Simulation summary

DFT-r2SCAN predicts that scandium carbide (Sc4C3) in I-43d, cubic has a formation energy of -0.64 eV per atom. r2SCAN+rVV10 gives Al(NO3)(SeO3)·6H2O in R3, rhombohedral a volume of 9.1 Å³ per atom.